Calculated properties

Formula, Space group, Theory, Result
Sn2MgO3, P4/nmm, rev-vdW-DF2, theoretical density 4.864 g/cm3; average distance from each atom to its closest neighbor 2.165 Å; unit-cell parameter a 3.916 Å; lattice parameter c 13.79 Å; avg. NN distance at the Mg site (4 neighbors) 1.965 Å
YIn2Bi2As, P-6m2, PBE+D3(BJ), theoretical density 6.118 g/cm3; average distance from each atom to its closest neighbor 2.787 Å; unit-cell parameter a 4.791 Å; lattice parameter c 11.08 Å; avg. NN distance at the Y site (3 neighbors) 2.766 Å